DFT results

Calculations on WCr$_2$MnO$_8$ in Cmmm, orthorhombic with HSE (remark: not the ground state; doubtful) yield a calculated band gap of 0.8 eV. Calculations on Fe at the Pt position ($\mathrm{Fe_{Pt}}$) (site 2 of 2) in ordered HfPtSe$_{1.5}$Te$_{2.5}$ in P1, triclinic (on 1 of 4 sublattice sites) with r2SCAN+rVV10 yield a density of states within about 0.4 eV of the Fermi level of 0.252 states/eV per atom, a spin polarisation near the Fermi level of -10.67 %, a net spin moment of the cell of 1.724 μB and a largest spin moment on one atom of 2.145 μB. Calculations on ordered Mg$_{0.625}$Cd$_{0.125}$Hg$_{0.25}$Se in Cm, monoclinic with HSE yield a calculated band gap of 1.5 eV. With optB88-vdW, we obtain for VRu2Ga in P42/mmc (remark: doubtful: it includes the strain energy of another functional's geometry) a formation energy of -0.4 eV/atom.